rock salt AlN with Zn on 25% of the cation sites and Ti on 25% of the cation sites, stress-free, one quasi-random Al24Zn12Ti12N48 cell
functional: HSE06 on r2SCAN+rVV10 geometries
remark: not checked against measurements
E_VBM − E_VBM(wurtzite), aligned at the anions: -0.06 eV
CBO with respect to the wurtzite phase (anion-aligned, positive if higher than in wurtzite): -0.33 eV

α-titanium (space group No. 194), structure optimized with r2SCAN
functional: HSE06 + Boltzmann transport with a constant mean free path
remark: not checked against measurements; the lattice has imaginary phonons at 295 K in one or more functionals
transverse orbital magnetoresistance ratio averaged over three axes for field times mean free path of 100 T nm: 0.23 %
transverse orbital magnetoresistance ratio averaged over three axes for field times mean free path of 1000 T nm: 16 %
longitudinal orbital magnetoresistance Δρ/ρ at Bℓ = 100 T nm, averaged over three axes: 0.030 %
longitudinal orbital magnetoresistance Δρ/ρ at Bℓ = 1000 T nm, averaged over three axes: 1.0 %